DFT results

compound; symmetry; system; functional; remark; result
Ca2RuSi2(010) surface; C2/m, monoclinic; 4.3-Å-thick slab; HSE06; doubtful: it includes the strain energy of another functional's geometry; specific surface energy 1.19 J m⁻²
ordered Al0.5Ga3.5C3; Pm, monoclinic; -; r²SCAN; -; "hole conductivity effective mass (directional harmonic mean) 0.402 m0; optical transition energy (median) 5.154 eV; alloy formation enthalpy from the R-3m parent compounds Al4C3 and Ga4C3 5.569 meV per atom"
palmierite-type barium orthovanadate; -; Te_V defect, 12.5% Te doping; SOGGA; -; "cell spin magnetic moment 1 μB; maximum site-projected spin moment 0.185 μB"
CaMgP2Se6; -; V_Se⁰ defect in a sheet, 30-atom simulation cell; HISS; -; "calculated maximum bandgap in the neighbourhood of the Fermi energy 3.502 eV; calculated energy of the lowest unoccupied state relative to the highest occupied state 3.502 eV"
CdPb2Te3; Immm, orthorhombic; -; vdW-DF-C09; -; electronic density of states near the Fermi level (within about 0.4 eV) 0.202 states/eV per atom
BaLa4; I4/mmm; (101) surface, 7.3 Å film; r²SCAN; -; "⟨dNN⟩ 3.550 Å; geometric slab thickness excluding atomic radii 6.332 Å; min. internuclear distance 3.448 Å"
Sc2BiO2; I4/mmm; (101) surface, 10.5 Å film; HSE12; doubtful; electronic density of states near the Fermi level (within about 0.2 eV) 0.076 states/eV per atom
MnMoNbTa(110) surface; P4mm, tetragonal; 13.2-Å-thick slab; HISS; doubtful: it includes the strain energy of another functional's geometry; specific surface energy 3.24 J m⁻²
AuSb3Se3; P2_1/m, monoclinic; Bi_Sb defect (next to 2 Au and 3 Se), 1 out of 12; rev-vdW-DF2; -; electronic density of states near the Fermi level (within about 0.4 eV) 0.367 states/eV per atom
NbS2Se2Sn; P-3m1, trigonal; Al_Sn defect, 1 out of 4; SCAN+rVV10; -; electronic density of states near the Fermi level (within about 0.4 eV) 0.322 states/eV per atom
AgAl5Co4(110) surface; P4/mmm, tetragonal; 4.0-Å-thick slab; LDA; -; electronic density of states near the Fermi level (within about 0.2 eV) 1.199 states/eV per atom
PbSSeSn; Cm, monoclinic; -; GGA-PBEsol; -; wavenumber of the lowest-lying optical phonon at the Brillouin zone centre (negative if imaginary) 34.06 cm-1
gadolinium phosphide(001) surface; Fm-3m, cubic; 11.3-Å-thick slab; LDA (VWN); doubtful; DOS spin polarization near EF 40.68 %
MoNbS8Sn2; Pmm2, orthorhombic; Nb_Sn⁰ defect (site 2 of 2), supercell size: 24 atoms, reference: pure elements; HSE06; doubtful: it includes the strain energy of another functional's geometry; defect formation enthalpy ΔHf -3.07 eV
Se2Te; C2/m, monoclinic; free-standing 2D crystal, 1L; HSE06+D3; -; energy of cleavage 0.21 J m⁻²
SbSc6Se5; C2/m, monoclinic; Te_Se defect (site 1 of 3), 1 out of 20; MACE-MPA-0 (machine-learned potential); -; energy of substitution 1.01 eV
Ta3W3S6SbTe5; P31m; close pair; r²SCAN+D3(BJ); -; electronic density of states near the Fermi level (within about 0.4 eV) 0.437 states/eV per atom
Ag2Au8Sc; C2/m, monoclinic; -; HSE06; doubtful: it includes the strain energy of another functional's geometry; ΔEf -0.28 eV atom⁻¹
Al8In(100) surface; I4/mmm, tetragonal; 4.4-Å-thick slab; HSE06; -; calculated Eg 0.00 eV
Cu2NiO3(010) surface; Pmmn, orthorhombic; 18.7-Å-thick slab; PBEsol+SOC; not the ground state; magnetic moment per atom 0.26 μB/atom
As3GaIn3Sb; R3m, rhombohedral; V_Ga⁰ defect, supercell size: 32 atoms, reference: pure elements; r²SCAN+rVV10; doubtful; defect formation enthalpy ΔHf 2.65 eV
Sr2SnO4; P42/ncm; C substituting for O (site 1 of 3), 1 in 16; GGA-PBEsol; -; "cell spin magnetic moment 2 μB; maximum site-projected spin moment 1.149 μB"
GaHf5Sb3; P6_3/mcm, hexagonal; Sn_Sb defect, 1 out of 12; HSE06; -; energy of substitution 0.11 eV
Ba2CaGeTe4; P2/m, monoclinic; -; HSE06; -; effective mass of electrons 0.40 m0
Ti5Ge; Cmmm; (100) surface, 5.8 Å film; PET-MAD-S 1.6 (machine-learned potential); -; specific surface energy 1.98 J m⁻²
WVO4; P-421m; (100) surface, 9.4 Å film; r²SCAN; -; "⟨dNN⟩ 1.888 Å; geometric slab thickness excluding atomic radii 9.623 Å; min. internuclear distance 1.821 Å"
tetragonal AlPt3; P4/mbm, tetragonal; Au_Pt defect (site 2 of 3), 1 out of 24; rev-vdW-DF2; -; electronic density of states near the Fermi level (within about 0.4 eV) 0.499 states/eV per atom
AuIn2Pd8(110) surface; C2/m, monoclinic; 7.7-Å-thick slab; r²SCAN+SOC; -; work function Φ 4.60 eV
Ag3Ga2Zn3(010) surface; C2/m, monoclinic; 8.5-Å-thick slab; HSE06; -; calculated Eg 0.00 eV
Al2As5GaIn3P; Cm, monoclinic; -; HSE06; -; V/N 25.0 Å3/atom
Fe5Mn3; Pmm2, orthorhombic; -; GGA-PBEsol; doubtful; V/N 10.0 Å3/atom
CHf3N2Zr; R3m, rhombohedral; -; MACE-MPA-0 (machine-learned potential); -; wavenumber of the lowest-lying optical phonon at the Brillouin zone centre (negative if imaginary) 68.53 cm-1